Simulation summary

Within r2SCAN+rVV10, a neutral As atom on N's site in AlN(0001) under H coverage (H on three of every four top atoms, 1.00 nm² cell) is found to have a mean length of the As atom's bonds to the host (in the sixth atomic layer) of 2.38 Å.
Within r2SCAN+rVV10, a neutral As atom on Si's site in clean Si(001)-2×1, strained by +1.5% in its plane (periodic cell with a 2.44 nm² cross section) (remark: a carrier lies partly on the slab's underside; the reference's carrier lies at the surface, so it depends on that one's depth) is found to have a mean length of the As atom's bonds to the host (in the sixth atomic layer) of 2.44 Å and a mean length of the As atom's bonds to the host (in the ninth atomic layer) of 2.44 Å.